## an O vacancy near the interface of Al2O3 on Si(001), 0.5 Å into the amorphous Al2O3 from interface 2, the lower (001) face of Si against Al2O3, at a site bonded to 1 Al + 1 Si
TASK results
remark: one site in one model; a metastable level in HSE06; includes a wider rearrangement of the stack; not converged with the cell's size; a lower structure may be missing; the same calculation in HSE06 missed its lab check
(+2/+1) charge transition level above the Si VBM: 0.04 eV

## amorphous GaZnO_x (Ga/Zn = 1/5), Zn atom (bonded to 4 O; 3.96 Å from the defect) (the higher in coupling of 2 such) at an O vacancy (charge +2; the missing O was bonded to 1 Ga and 3 Zn; nearest metals Zn at 2.3 Å, Zn at 2.4 Å, Zn at 2.5 Å, Ga at 3.1 Å and Zn at 3.4 Å)
HSE06 on r2SCAN geometries results
remark: such values missed their lab check; a learned potential made the glass; includes a lasting rearrangement of the glass
⁶⁷Zn quadrupolar coupling constant C_Q: 30.9 MHz

## near-interface O interstitial in the o-Hf0.5Zr0.5O2(100)/a-Al2O3 stack, within amorphous Al2O3, 2.4 Å off interface 1, attached to 4 Al in charge state q = 0, to 3 Al in charge state q = -2
TASK results
remark: one site in one model; not converged with the cell's size; the same calculation in HSE06 missed its lab check
CTL (0/-2) relative to the o-Hf0.5Zr0.5O2 VBM: 1.76 eV

## Nb in place of Hf at the 180° domain wall on (100) in polar orthorhombic (Pca21) HfO2, with the tetragonal pattern reversed and the polar layers in register, charge +1, defect at (0, 0, 0) of the non-polar parent's cell, one defect per 51 Å² of wall
PBEsol on r2SCAN+rVV10 geometries results
remark: not checked against measurements; uncorrected for its images' field, which can attract the wall
defect–domain-wall binding energy (positive = attractive): 0.094 eV
absolute domain-to-domain energy difference of the defect: 0.002 eV

## aqueous cleavage of the Ge-Ge bond of GeH3-GeH3 (a cluster model of germanium) by HF2⁻ with NH4⁺, microsolvated by 3 additional waters, 1 M etchant with its components preassociated, direct no-adduct channel other than the lowest identified
LC-ωPBE-D3(BJ)/SMD//B3LYP-D4 results
remark: this method missed its lab check; rough, as a constrained structure stands in for a saddle; ωB97M-V's barriers for Ge and SiGe are far above those from measured etch rates
Gibbs free energy barrier at 25 °C (largest rise from the reactants or any preceding minimum): 167.5 kJ/mol

## dangling bond on a germanium atom with two Ge and one O nearest neighbors, in the vicinity of the GeO2/Ge(001) interface, 0.9 Å into the Ge from interface 1, total charge 0, reaction: Ge• + HF → Ge-F + H
HISS results
remark: one path at one site in one model; the path dips below its end; not checked against measurements
energy of the final state relative to the initial state: 1.44 eV

## amorphous InGaO_x (In/Ga = 1/1), Ga atom (bonded to 4 O at 1.83 to 1.88 Å) (the highest in coupling of 3 such), sample 8, generated by quenching, no defect introduced
DFT-r2SCAN results
remark: such values missed their lab check; a learned potential made the glass
⁷¹Ga quadrupolar coupling constant C_Q: 30.9 MHz
quadrupolar asymmetry parameter ηQ: 0.06

## the reaction Al(CH3CH(CH2)CH3)2(EtCp)* → Al(CH3CH(CH2)CH3)(EtCp)* + CH3CH(CH2)CH3* on Al-terminated Ni2Al3(10-11)
optB88-vdW//rev-vdW-DF2 results
remark: this method puts whole depositions too far uphill; an adsorbate's ring lies on the surface, and has nearly left its metal
reaction energy for separately adsorbed reactants and products: -0.45 eV

## surface step CpAlH2(a) → CpAlH(a) + H(a) on a CoAl(110) slab terminated by both Al and Co
r2SCAN+rVV10//rev-vdW-DF2 results
remark: the same calculation in rev-vdW-DF2 missed its lab check; an adsorbate's ring lies on the surface, and has nearly left its metal; the slab's lower magnetic state isn't used
forward activation barrier from the adsorbed reactant: 0.05 eV

## amorphous indium gallium zinc oxide with an atomic ratio of In:Ga:Zn = 1:2:1, Zn atom (bonded to 3 O and 1 H; to 4 O without the defect; 1.91 Å from the defect) at an O vacancy holding one H (charge -1; as H on metal; the missing O was bonded to 1 In, 1 Ga and 1 Zn; nearest metals In at 1.6 Å, Zn at 1.9 Å, Ga at 2.1 Å, Ga at 3.1 Å and Ga at 3.3 Å)
LAK on r2SCAN geometries results
remark: such values missed their lab check; a learned potential made the glass; it may ionize in a larger cell; metals trap two of the electrons, and in HSE06 such forms are almost never as stable as charge +1; includes a lasting rearrangement of the glass
⁶⁷Zn quadrupolar coupling constant C_Q: 14.8 MHz

## theta-Al2O3 (C2/m, No. 12), magnesium–gallium defect pair (MgAl–GaAl), charge 0, spin 1/2, on the Al site with 4 O at a mean 1.77 Å and the Al site with 6 O at a mean 1.93 Å, about C1 symmetry, nucleus: Mg with 6 O at 1.96 to 2.13 Å, part of the defect, 2.13 Å from the atom with the most spin
DD-PBE0 on HSE06 geometries results
remark: HSE06, which gave the structure, may spread the hole too far; the isotropic part lacks core polarization
isotropic part of the ²⁵Mg hyperfine tensor: 1.73 MHz
b(²⁵Mg) = (A∥ − a)/2: -0.29 MHz

## the aqueous cleavage of the Ta-O bond of TaO(OH)2-OTaO(OH)2 (a cluster model of Ta2O5) by water (helped by NH3), 3 further explicit waters, etchant at 1 mol/L, hydrolysis
r2SCAN-D4/SMD//B3LYP-D4 results
remark: this method missed its lab check; no saddle was found, so a constrained structure stands in for it; includes the metal's uptake of water; the metal may hold too few waters; forms with a further bridge, which can be much lower, were left out
transition-state Gibbs energy with respect to the separated reactants (Ta–O scission, 25 °C): -60.7 kJ/mol

## zircon-type HfSiO4, silicon–aluminum defect pair (SiHf–AlSi), charge -2, spin 1/2, about C1 symmetry, nucleus: O with 1 Si at 1.60 Å and 1 Hf at 2.14 Å, 2.42 Å from the atom with the most spin
r2SCAN on HSE06 geometries results
¹⁷O quadrupolar coupling constant CQ: 2.49 MHz
site spin magnetisation (Voronoi-cell integration): 0.062 electrons

## (0001) surface of β-Si3N4 bearing 6.0 OH and 6.0 NH per square nanometer, band of the Si-O stretch of OH bonded to Si (3 modes per cell) at the reacting site before the step O-H* + HfCl4 → O-HfCl3* + HCl, supercell cross-section 1.5 nm²
rev-vdW-DF2 results
average interatomic distance in the bonds that stretch: 1.645 Å

## α-cristobalite SiO2(101) surface with 4.9 single silanol groups/nm², reaction O-H* + Ti(OEt)4 → O-Ti(OEt)3* + EtOH (first ligand exchange), slab area 1.63 nm² per cell
HSE06-D3(BJ)//r2SCAN+rVV10 results
remark: not checked against measurements
E_ads before reaction (negative = bound): -1.54 eV
ΔE_rxn (separated reactants → separated products): -1.02 eV
energy of the separated products relative to the separated reactants for the best site identified: -1.25 eV
ΔE (separated reactants → adsorbed products, before desorption): -1.66 eV
ΔE_des (gaseous product): 0.64 eV

## amorphous InGaZnO4 with a surface OH density of 6.9 nm⁻², band of the O-H stretch of OH bonded to Ga and W (one mode per cell) at the reacting site after the step O-WF5* + H2O → O-WF4(OH)* + HF (earlier: WF6 binds at O-H and loses F as HF), supercell cross-section 1.2 nm²
rev-vdW-DF2 results
remark: not checked against measurements; one small patch, and a learned potential made the glass; the product may have lower forms
IIR per cell (E ⊥ surface): 54 km/mol

## chlorine-passivated Si0.5Ge0.5(100)-2×1 surface with a single Cl bonded to every dimer atom, etch step (*Ge)2SiCl2 → the surface without it + SiCl2(g) (SiCl2 leaving; once the site has reacted with 1 Cl2), at the Si that starts bonded to Cl at 2.03, Cl at 2.09, Ge at 2.37 and Ge at 2.43 Å, whose 2.37 Å bond breaks, whose 2.43 Å bond breaks, 1.22 nm² cell
r2SCAN+rVV10 results
remark: includes the strain of a crowded layer; one random arrangement of the alloy
change in perpendicular dipole moment per cell from the starting surface to the end of the step (positive towards the vacuum, any evolved gas removed): -0.02 e Å

## clean (100) facet of MgO, ordered monolayer of the alcohol C10H5F17O (R-OH → RO* + H*, R = 1H,1H,2H,2H-perfluorodecyl, H* on a surface anion), coverage 3.79 molecules nm⁻², 2 per surface cell
rev-vdW-DF2 results
remark: this kind of calculation missed its lab check; such changes were mostly too negative; protons moved, so the layer isn't quite the equation's product
change in work function after coating, taken as the vacuum-level step with band bending neglected: 1.22 eV

## Si2H6* dissociation to SiH3SiH2* + H* on the (111) face of Si-terminated NiSi2 carrying 5.2 CH2CHCH2 per nm², cell cross-section 1.15 nm^2
harmonic transition-state theory on RPBE//rev-vdW-DF2 results
remark: the layer has a lower arrangement that the search missed; the surface itself rearranges; counts from the reactant's rearranged layer; the search may have missed a lower arrangement of the layer
log10 of the unblocked reaction probability per gas-surface encounter at 300 °C (no blocking by the layer): -22.0

## RuAl (Pm-3m), interstitial I, I takes a site of Al and pushes that atom out, under 1 bar of I2, if no compound forms
r2SCAN+rVV10 on rescaled r2SCAN geometries results
remark: not checked against measurements; the lowest interstitial has a host atom off its site, which may take a high barrier to reach; the small cell strains the interstitial, raising its energy
log10 of the equilibrium concentration of dissolved I in atoms per host atom at 100 °C: -114.9
log10 of the equilibrium concentration of dissolved I in atoms per host atom at 400 °C: -65.5
log10 of the equilibrium concentration of dissolved I in atoms per host atom at 800 °C: -42.5

## SiH4* decomposition to SiH3* and H* on the (110) face of molybdenum carrying 2.3 acetylacetonate groups per square nanometer, 1.75 nm² cell, acac: acetylacetonate
r2SCAN+rVV10//rev-vdW-DF2 results
remark: the same calculation in rev-vdW-DF2 missed its lab check on clean surfaces' barriers; an adsorbed state may be short-lived; it may split as it lands; the layer has a lower arrangement that the search missed; no saddle, as the path falls straight to the products
ΔE_max of the proposed path vs. adsorbed reactant: 0.09 eV

## isolated AlN(100) slab of 8 cation planes built from the B1 (Fm-3m) phase, cell: 2×2, cell area: 32 Å², H2O uptake: 3 per face per cell
one-shot HSE06 on r2SCAN+rVV10 orbitals and geometries results
remark: not checked against measurements; it may have no barrier to the lower form; sensitive to the arrangement of H; only metastable; the k-mesh can miss a band edge
two-surface average ionization energy (IE): 5.78 eV
electron affinity averaged over both surfaces: 1.38 eV
computed band gap Eg (counting any surface states): 4.39 eV

## rutile TiO2 (P42/mnm), Co on Ti's site, charge +1, spin 1, about C1 symmetry, nucleus: O with 3 Ti at 1.94 to 1.98 Å, 2.83 Å from the atom with the most spin
DD-PBE0 on HSE06 geometries results
remark: this charge is never the stable one
a_iso(¹⁷O): -1.48 MHz
¹⁷O anisotropic hfi parameter (A∥ − a)/2: -1.57 MHz
¹⁷O quadrupolar coupling constant CQ: 1.53 MHz
site spin magnetisation (Voronoi-cell integration): 0.017 electrons

## amorphous Ta2O5 with 4.7 OH per nm², reaction O-H* + O-TaCl4* → (O)2TaCl3* + HCl (later ligand exchange; following O-H* + TaCl5 → O-TaCl4* + HCl; the grafted Ta is bonded to one O of the surface; one surface proton has also moved), 1.27 nm² cell
transition-state theory on rev-vdW-DF2//r2SCAN+rVV10 results
remark: r2SCAN+rVV10 missed its lab check on barriers; may be largely strain; one patch of a glass that a learned potential made
log₁₀ of the first-order rate constant for barrier crossing at 100 °C, in s⁻¹: 5.1
log₁₀ of the first-order rate constant for barrier crossing at 200 °C, in s⁻¹: 6.6
log₁₀ of the first-order rate constant for barrier crossing at 300 °C, in s⁻¹: 7.6
log₁₀ of the first-order rate constant for barrier crossing at 400 °C, in s⁻¹: 8.3

## ZnO, technetium-on-zinc substitution, charge +3, spin 1, about C3v symmetry, nucleus: O with 1 Tc at 1.98 Å and 3 Zn at 2.09 Å, 1.98 Å from the atom with the most spin
r2SCAN on HSE06 geometries results
¹⁷O quadrupolar coupling constant CQ: -2.36 MHz
site spin magnetisation (Voronoi-cell integration): 0.117 electrons

## single Cu adatom on the Nb(100) surface
transition-state theory on PBEsol with r2SCAN+rVV10's prefactor results
remark: the same calculation in r2SCAN+rVV10 missed its lab check on barriers; the prefactor is assumed, and may be tenfold off
adatom-surface atom exchange rate per path at 25 °C: 0.00010 s⁻¹
adatom-surface atom exchange rate per path at 100 °C: 0.20 s⁻¹
adatom-surface atom exchange rate per path at 250 °C: 1200 s⁻¹
adatom-surface atom exchange rate per path at 400 °C: 150000 s⁻¹

## Al-site Mo at the symmetric tilt grain boundary with (112) boundary plane and [1-10] tilt axis in θ-CuAl2, 1 solute atom per 0.83 nm²
RPBE results
remark: not checked against measurements; the fracture surfaces are metastable
free-surface minus interface segregation energy per solute atom (Rice-Wang, negative = embrittling), with the solute at its as-cleaved surface site: 1.30 eV

## amorphous In-Ga-Zn oxide (In:Ga:Zn = 5:1:3), O atom (bonded to 2 In and 2 Zn; 3.09 Å from the defect) at interstitial H (charge -1; as H on metal; nearest metals In at 1.8 Å, In at 1.9 Å, Zn at 2.7 Å, Zn at 3.4 Å and In at 3.4 Å)
DFT-r2SCAN results
remark: such values missed their lab check; a learned potential made the glass; usually not the lowest form at this charge; includes a lasting rearrangement of the glass
NQCC C_Q for ¹⁷O: 2.78 MHz
quadrupolar asymmetry parameter ηQ: 0.75

## gas-phase formation of WO(CH3)2F2 and Al(CH3)2F from WO(CH3)F3 and Al(CH3)3 via ligand exchange
ωB97X-D3(BJ) results
W–C internuclear separation for the new bond in the first-listed product: 2.12 Å
MBO(W–C) for the new bond in the first product: 1.01
partial atomic charge (Hirshfeld) on W in product 1: 0.84 e
Al–F internuclear separation for the new bond in the second-listed product: 1.67 Å
Mayer bond order of the second product's new aluminum–fluorine bond: 1.06
q_Hirshfeld(Al) in product 2: 0.65 e

## HfHCl2(a) → HfCl2(a) + H(a) on HfN(100)-Hf/N
harmonic transition-state theory on r2SCAN+rVV10//rev-vdW-DF2 results
remark: the same calculation in rev-vdW-DF2 missed its lab check on barriers
log10 of the forward rate constant in s⁻¹ at 200 °C: 5.3
log10 of the forward rate constant in s⁻¹ at 300 °C: 6.7
log10 of the forward rate constant in s⁻¹ at 400 °C: 7.7
lg(k_rev/s⁻¹) at 300 °C, site-normalised, unit coverages: 8.8

## amorphous InGaO_x (In/Ga = 1/2), In atom (bonded to 6 O at 2.12 to 2.36 Å), sample 6, generated by quenching, no defect introduced
DFT-r2SCAN results
remark: such values missed their lab check, which had only other elements; a learned potential made the glass
C_Q (e²qQ/h) of ¹¹⁵In: -147 MHz
quadrupolar asymmetry parameter ηQ: 0.34

## gas-phase reaction Ru(EtCp)(dmpd) + Si(NH2)4 → Ru(dmpd)(NH2) + Si(NH2)3(cyclo[C(CH2CH3)CHCHCHCH]), second reactant: a molecular model of an amino group; surface modeled: silicon nitride; dmpd: 2,4-dimethylpentadienyl
ωB97X-D3(BJ) results
ΔrS(298 K, 1 bar): 55.9 J/(mol K)
change in zero-point energy on reaction: -7.7 kJ/mol